Computed values

rev-vdW-DF2//r2SCAN+rVV10 run on amorphous SiO2 with 4.1 OH per nm², reaction [C5H9O2]* + HfCl4 → Cl* + [C5H9O2]HfCl3 at a full inhibitor layer of pivalic acid (bound by tBuCOOH + OH* → C5H9O2* + H2O; 2.8 per nm²), less one molecule per cell,, 1.45 nm² cell (remark: not checked against measurements; one patch of a glass that a learned potential made; the slab has a lower form) finished: saddle-point energy relative to the isolated reactants = 0.56 eV, surface reaction barrier starting from the adsorbed state = 1.52 eV, E(adsorbed products) − E(separated reactants) = -0.21 eV, overall energy change of reaction from isolated reactants to isolated products = 0.20 eV
r2SCAN+rVV10 run on amorphous Al2O3 with 7.2 OH per 100 Å² of surface, reaction Mo(MeCp)(CO)2(NO) → Mo(MeCp)(CO)(NO)* + CO (Mo(MeCp)(CO)2(NO) = dicarbonyl(methylcyclopentadienyl)(nitrosyl)molybdenum) at a full inhibitor layer of (dimethylamino)trimethylsilane (bound by SiMe3(NMe2) + H* → SiC3H9* + C2H7N; 2.7 per nm²), 1.11 nm² cell (remark: not checked against measurements; an unconfirmed saddle; one patch of a glass that a learned potential made; the slab has a lower form) finished: saddle-point energy relative to the isolated reactants = 1.88 eV, surface reaction barrier starting from the adsorbed state = 2.64 eV, shift of the transition-state energy by the inhibitor, inhibited less uninhibited surface, each at its best site = 1.77 eV
r2SCAN+rVV10 run on amorphous Si3N4 with surface densities of 4.3 NH2 and 4.3 NH per nm², reaction Mo(CO)6 → Mo(CO)5* + CO at a full inhibitor layer of acetylacetone (enol) (bound by Hacac + NH2* → C5H7O2* + NH3; 3.4 per nm²), 1.16 nm² cell (remark: not checked against measurements; from a constrained structure, not a true saddle; its edge-sharing tetrahedra may be unusually reactive; one patch of a glass that a learned potential made; the slab has a lower form) finished: saddle-point energy relative to the isolated reactants = 5.44 eV, surface reaction barrier starting from the adsorbed state = 5.96 eV, shift of the transition-state energy by the inhibitor, inhibited less uninhibited surface, each at its best site = 4.90 eV
optB88-vdW//r2SCAN+rVV10 run on clean Ru(0001), reaction [C4H11O3P]* + Ru(dmbd)(CO)3 → [C4H11O3P]Ru(dmbd)(CO)2* + CO (Ru(dmbd)(CO)3 = tricarbonyl(2,3-dimethylbutadiene)ruthenium) at a full inhibitor layer of butylphosphonic acid (bound by BuPO3H2 → PC4H10O3* + ½ H2; 5.7 per nm²), 1.57 nm² cell (remark: not checked against measurements; from a constrained structure, not a true saddle; the reference layer relaxed to a lower form) finished: saddle-point energy relative to the isolated reactants = 6.33 eV, surface reaction barrier starting from the adsorbed state = 7.00 eV
rev-vdW-DF2//r2SCAN+rVV10 run on amorphous HfO2 with 6.7 OH per 100 Å² of surface, reaction O-H* + HfCp(OMe)3 → O-Hf(C5H5)(OMe)2* + MeOH (HfCp(OMe)3 = (cyclopentadienyl)trimethoxohafnium) at a full inhibitor layer of bis(dimethylamino)dimethylsilane (bound by SiMe2(NMe2)2 + H* → SiC4H12N* + C2H7N; 1.7 per nm²), 1.19 nm² cell (remark: not checked against measurements; includes a rearrangement of the surface; one patch of a glass that a learned potential made; the top may be a constrained point on the way into the layer) finished: saddle-point energy relative to the isolated reactants = 0.23 eV, shift of the transition-state energy by the inhibitor, inhibited less uninhibited surface, each at its best site = 1.73 eV
optB88-vdW//r2SCAN+rVV10 run on clean W(110), reaction AlMe3 → C3H8Al* + H* (by C-H scission; AlMe3 = trimethylaluminium) at a full inhibitor layer of bis(dimethylamino)dimethylsilane (bound by SiMe2(NMe2)2 → SiC4H12N* + C2H6N*; 1.3 per nm²), 1.48 nm² cell (remark: not checked against measurements; a higher saddle may lie on the way; from a constrained structure, not a true saddle; the top may be a constrained point on the way into the layer) finished: saddle-point energy relative to the isolated reactants = 0.07 eV, shift of the transition-state energy by the inhibitor, inhibited less uninhibited surface, each at its best site = 1.29 eV